We ran r2SCAN+U on titanium(III) oxide in C2/c, no. 15 and found that its E_form is -3.13 eV atom⁻¹. Measurements on Ti2O3 (R-3c) find a formation enthalpy of -1518 kJ/mol (298 K).
We ran r2SCAN+U on CrAuF3 in Pmmn, no. 59 and found that its E_form is -2.35 eV atom⁻¹.
We ran r2SCAN meta-GGA on Ta5Ge in P-4m2, no. 115 and found that its E_form is -0.15 eV atom⁻¹.
When AlPtBiSe4 in P21/m, no. 11 is calculated with r2SCAN+rVV10, the E_form is -0.47 eV atom⁻¹.
When Rh2SbTe6 in R-3, no. 148 (NM calculation) is calculated with r2SCAN+rVV10, the E_form is -0.35 eV atom⁻¹.
When Si3As2Se3 in R-3m, no. 166 is calculated with r2SCAN+rVV10, the E_form is -0.08 eV atom⁻¹.
When Mn5TeCl9 in P21212 is calculated with r2SCAN meta-GGA, the E_form is -1.45 eV atom⁻¹.
We ran r2SCAN+rVV10 on SnAu2O4 in I-4m2, no. 119 and found that its E_form is -0.66 eV atom⁻¹.
We ran r2SCAN+rVV10 on Ti3NbP5 in R3m and found that its E_form is -0.99 eV atom⁻¹.
We ran r2SCAN meta-GGA on Au4TiLa2O2 in Cmce, no. 64 (NM calculation) and found that its E_form is -1.62 eV atom⁻¹.
We ran r2SCAN meta-GGA on Zr2TiN4 in Pnma and found that its E_form is -1.74 eV atom⁻¹.
When Cr3NiO6 in I41/amd, no. 141 is calculated with r2SCAN+U, the E_form is -1.98 eV atom⁻¹.
When MoGaTe2 in Pnnm, no. 58 is calculated with r2SCAN+rVV10, the E_form is -0.31 eV atom⁻¹.
We ran r2SCAN meta-GGA on NiMnZr in Amm2, no. 38 and found that its E_form is -0.30 eV atom⁻¹.
We ran r2SCAN+U on Ni4GdBa3Cs23F48 in P1, no. 1 and found that its E_form is -2.85 eV atom⁻¹.
When Al2FeNiS5 in Cm, no. 8 is calculated with r2SCAN+rVV10, the E_form is -0.91 eV atom⁻¹.
When ScSbSe2 in P21/m, no. 11 is calculated with r2SCAN+rVV10, the E_form is -1.25 eV atom⁻¹.
We ran r2SCAN meta-GGA on Ba3Mo2As4 in Cmcm and found that its E_form is -0.94 eV atom⁻¹.
When Nb2SrBa2As4 in Pmn21, no. 31 is calculated with r2SCAN meta-GGA, the E_form is -1.01 eV atom⁻¹.
We ran r2SCAN meta-GGA on Co2B in P6222 and found that its E_form is -0.18 eV atom⁻¹.
We ran r2SCAN meta-GGA on NiWB in Pnma, no. 62 and found that its E_form is -0.37 eV atom⁻¹.
When Zn2Mn9Nb2Ti5 in P1, no. 1 is calculated with r2SCAN meta-GGA, the E_form is -0.06 eV atom⁻¹.
We ran r2SCAN meta-GGA on Ag4HfBa in Pmma, no. 51 and found that its E_form is -0.02 eV atom⁻¹.
We ran r2SCAN meta-GGA on Ag3InP2O8 in C2/m, no. 12 and found that its E_form is -1.67 eV atom⁻¹.